DFT-HSE06 gives Ca2GeSe4 [Ama2, No. 40] a calculated smallest direct gap of 2.603 eV.

HISS gives HfPtS2 [R-3m] a volume of 20.6 Å³ per atom.

PET-MAD-S 1.6 (machine-learned potential) gives Rb5K3S4 [Pm] a volume of 33.4 Å³ per atom.

DFT-r2SCAN predicts that Hf2WN [Immm, No. 71] has a density of 14.37 g/cm³, a mean distance to the nearest neighbour of 2.127 Å, a lattice constant a of 3.277 Å, a lattice constant b of 3.982 Å, a lattice constant c of 9.824 Å and a mean distance from the W site to its 2 nearest neighbours of 1.991 Å.

rVV10 gives NbBS [R-3m] a density of states within about 0.2 eV of the Fermi level of 0.212 states/eV per atom, a shear modulus (Hill average) of 50.12 GPa, a Young's modulus (Hill average) of 125.3 GPa, an elastic constant C11 of 296.6 GPa, an elastic constant C12 of 65.90 GPa and an elastic constant C13 of 21.71 GPa.

In the lab, unstrained ZnSnSb2 (chalcopyrite, I-42d) shows a band gap of 0.4 eV (298 K). DFT-PBEsol gives chalcopyrite ZnSnSb2 (-2% [110] uniaxial strain) a calculated band gap of 0.00 eV.

DFT-PBEsol predicts that KRb3Pt2H4 [P-4m2, No. 115] (-2.4% [100] uniaxial strain) has a calculated band gap of 1.80 eV.

DFT-HSE06 gives TiHf2 [Cmmm, No. 65] a density of states within about 0.2 eV of the Fermi level of 1.240 states/eV per atom.